First-principles data

Experiment gives Ba3As2O8 (R-3m) a formation enthalpy of -3421.7 kJ/mol (298.15 K). At the PBEsol level, Ba3As2O8 (R-3m, No. 166) shows a formation energy per atom of -2.37 eV atom⁻¹.
According to PBEsol, Zn2Ag2MgSr (P-3m1, No. 164) has a formation energy per atom of -0.23 eV atom⁻¹.
According to optPBE-vdW, ZnAg2GeTe4 (I-42m, No. 121) has a formation energy per atom of -0.13 eV atom⁻¹.
At the RPA@r2SCAN level, Ni2AuW (I-4m2, No. 119) shows a formation energy per atom of 0.22 eV atom⁻¹.
At the HSE06 level, Ba3OS2 (P-3m1, No. 164) shows a formation energy per atom of -2.32 eV atom⁻¹.
At the rev-vdW-DF2 level, Zr2HfN (Immm, No. 71) (remark: doubtful: it includes the strain energy of another functional's geometry) shows a formation energy per atom of -1.02 eV atom⁻¹.
According to PBEsol, RhPrSi (P4/nmm, No. 129) has a formation energy per atom of -0.94 eV atom⁻¹.
According to MACE-MPA-0 (machine-learned potential), ScInZr2B4 (Cmmm) has a formation energy per atom of 0.13 eV atom⁻¹.
According to LDA, ordered LiIn0.5Ga0.5O2 (I-4, No. 82) (remark: doubtful: it includes the strain energy of another functional's geometry) has a formation energy per atom of -2.05 eV atom⁻¹.
At the r2SCAN+D3(BJ)-ATM level, SnBeBaO4 (Cm, No. 8) (remark: doubtful: it includes the strain energy of another functional's geometry) shows a formation energy per atom of -2.45 eV atom⁻¹.
According to rVV10, SnWTa2Se8 (P3m1, No. 156) has a formation energy per atom of -0.44 eV atom⁻¹.
According to optB88-vdW, Ga6Ru2CaLi3 (R3m, No. 160) (remark: doubtful: it includes the strain energy of another functional's geometry) has a formation energy per atom of -0.32 eV atom⁻¹.